Computed values

MnMo3S8 in R-3m by DFT-HSE06 (remark: doubtful: it includes the strain energy of another functional's geometry) → excess enthalpy over a mechanical mixture of R-3m MnS2 and R-3m MoS2 66.50 meV atom⁻¹